Computed values

Al$_5$C$_3$N [P6$_3$mc, no. 186]; r2SCAN; formation energy -0.5 eV/atom
Y6Zn3HgIn2 [I4mm]; LDA (remark: doubtful: it includes the strain energy of another functional's geometry); formation energy -0.5 eV/atom